{"compound": "amorphous InGaZnO4", "system": "In atom (with a share of the trapped electrons; neighbours O at 2.21 and 2.41 Å; nearest metal Zn at 3.42 Å; 3.1 Å from the defect) at interstitial H (charge -1; as a hydroxyl; nearest metals Ga at 2.4 Å, In at 2.5 Å, In at 2.7 Å, In at 2.9 Å and In at 3.1 Å)", "method": "HSE06 ΔSCF on r²SCAN geometries", "remark": "not checked against measurements; a learned potential made the glass; metals trap two of the electrons, and in HSE06 such forms are almost never as stable as charge +1; includes a lasting rearrangement of the glass; without the cell's charged background, about 0.2 eV higher per unit of positive charge", "In 3d BE shift vs. mean In BE of the defect-free film [eV]": -0.34}